At the MACE-MPA-0 (machine-learned potential) level, B substituting for Cu in T′-La2CuO4 (I4/mmm) (1 in 5) shows a substitution energy E_sub of -4.2 eV.

According to GGA-PBEsol, a Te-for-Se substitution (site 1 of 3) in Cd2Hg2SSe3 (Pm) (1 in 12) has a substitution energy E_sub of 0.3 eV.

According to r²SCAN, Hf substituting for Zn (site 2 of 8) in ZnS (P3m1) (1 in 24) has a substitution energy E_sub of 1.7 eV.

At the GAM level, a Bi-for-Ge substitution (site 2 of 3) in BaSrGe3 (C2/c) (1 in 18) (remark: doubtful: it includes the strain energy of another functional's geometry) shows a substitution energy E_sub of -0.1 eV.

According to PET-OMat-S (machine-learned potential), a Mg-for-Mo substitution in MoB (C2/c) (1 in 14) has a substitution energy E_sub of 1.2 eV.

According to r2SCAN+SOC, a Na-for-Rb substitution in RbKAgP (Amm2) (1 in 8) (remark: doubtful: it includes the strain energy of another functional's geometry) has a substitution energy E_sub of 0.2 eV.

According to LDA, a Sn-for-As substitution (site 4 of 4) in In2Ga3AlAs6 (Pmm2) (1 in 12) (remark: doubtful: it includes the strain energy of another functional's geometry) has a substitution energy E_sub of 1.2 eV.

At the SevenNet-0 (machine-learned potential) level, a Ta-for-Cu substitution in Cu2CdSiS4 (Pmn21) (1 in 8) shows a substitution energy E_sub of 1.4 eV.

At the TM level, Cr substituting for Al in NiAl2O4 (I41/amd) (1 in 8) (remark: doubtful: it includes the strain energy of another functional's geometry) shows a substitution energy E_sub of 2.5 eV.

According to GGA-PBEsol, a Fe-for-Rh substitution (site 1 of 4) in Rh8Pt3 (C2/m) (1 in 24) has a substitution energy E_sub of -0.3 eV.

According to r²SCAN, a Ta-for-Sc substitution in MgLaSc2Pd4 (R-3m) (1 in 8) has a substitution energy E_sub of 1.9 eV.

According to GGA-PBEsol, a Sb-for-S substitution (site 2 of 3) in Cd2STe (P3m1) (1 in 9) has a substitution energy E_sub of 1.9 eV.